Simulation summary

γ′-Fe3NiN, copper-for-nickel substitution (Cu_Ni), substituted fraction x = 1/8 by optPBE-vdW => DOS near EF (about ±0.4 eV) 1.171 states/eV per atom, spin polarisation near the Fermi level -35.93 %, net spin magnetic moment per cell 50.13 Bohr magnetons, highest spin magnetic moment among all atomic sites 1.886 Bohr magnetons
CaPb3Cu4As4F4 (I4mm, no. 107) by DFT-PBEsol => DOS near EF (about ±0.4 eV) 0.348 states/eV per atom, largest normal-mode wavenumber at the simulation cell's Brillouin-zone center 356.0 cm-1, CaCuAsF–PbCuAsF mixing energy (P4/nmm endmembers as reference) -3.086 meV atom⁻¹
Rh4NiZnIn2 (P4/mmm), neutral In vacancy (site 1 of 2), 32-atom cell by r2SCAN+rVV10 => DOS near EF (about ±0.4 eV) 0.579 states/eV per atom, spin polarisation near the Fermi level -29.89 %, net spin magnetic moment per cell 9.385 Bohr magnetons, highest spin magnetic moment among all atomic sites 1.161 Bohr magnetons
TiCuNiAl (F-43m, no. 216) by DFT (LDA) => DOS near EF (about ±0.4 eV) 0.525 states/eV per atom
Mo2Ru5Cu (Amm2, no. 38) by N12 => DOS near EF (about ±0.4 eV) 0.831 states/eV per atom
Ti2NiB2 (P4/mbm, no. 127), manganese-for-nickel substitution (Mn_Ni), substituted fraction x = 1/8 by DFT-r2SCAN => DOS near EF (about ±0.4 eV) 0.576 states/eV per atom
HfCoGe (P4/nmm) by DFT (LDA) => DOS near EF (about ±0.4 eV) 0.735 states/eV per atom
Pd3Cd (Pm-3m, no. 221) by DFT-r2SCAN => DOS near EF (about ±0.4 eV) 0.827 states/eV per atom
Ta2NbRu3GeSi2 (Amm2, no. 38) by DFT-HSE06 => DOS near EF (about ±0.4 eV) 0.410 states/eV per atom
SrNiSi3 (I4mm, no. 107) by OFR2 => DOS near EF (about ±0.4 eV) 0.327 states/eV per atom
Al3N2As (P3m1, no. 156), neutral nitrogen vacancy (V_N) (site 3 of 4), cell size N_atoms = 36 by DFT-PBEsol => DOS near EF (about ±0.4 eV) 0.239 states/eV per atom
VCu5Al2 (Pmmm, no. 47), neutral copper vacancy (Vac_Cu) (next to 4 Al, 2 Cu and 2 V), cell size N_atoms = 32 by DFT-r2SCAN => DOS near EF (about ±0.4 eV) 0.326 states/eV per atom, net spin magnetic moment per cell 0.000 Bohr magnetons, highest spin magnetic moment among all atomic sites 2.157 Bohr magnetons
Ti2RhPtGa2 (P-6m2) by DFT-PBEsol => DOS near EF (about ±0.4 eV) 0.605 states/eV per atom
MgSc4Ag5 (P4/mmm, no. 123), hafnium-for-scandium substitution (Hf_Sc) (site 2 of 2), substituted fraction x = 1/16 by r2SCAN+D3(BJ) => DOS near EF (about ±0.4 eV) 0.759 states/eV per atom
LaIrIn4 (Pmma, no. 51), neutral lanthanum vacancy (V_La), cell size N_atoms = 24 by DFT-r2SCAN (remark: doubtful: the average over energy may be far from the value at the Fermi level itself, and can even change the other way) => DOS near EF (about ±0.4 eV) 0.288 states/eV per atom
ScVF6 (Fm-3m), neutral V-on-Sc antisite, 32-atom cell by r2SCAN+rVV10 (remark: doubtful: the cells may be in different spin or electronic states, so their differences needn't come from the stated change) => DOS near EF (about ±0.4 eV) 0.433 states/eV per atom